DFT results

compound; system; method; Si-Si distance at the transition state (a bond that the reaction forms) [Å]; H-Si distance at the transition state (a bond that the reaction forms) [Å]; Si-H distance at the transition state (a bond that the reaction breaks) [Å]; lower bound on the transition state's imaginary frequency [cm-1]
otherwise H-terminated 3C-SiC(001)-(2×1) surface; reaction SiH2Cl2(g) → SiHCl2* + H* (dissociative adsorption) at the two atoms of one dimer (bare Si and bare Si), 1.52 nm² surface cell; r²SCAN+rVV10; 2.97; 1.67; 1.63; 84